[HSEsol] rhombohedral Ni3C, biaxially strained by +2% in the (10-10) plane: calculated band gap Eg = 0.0 eV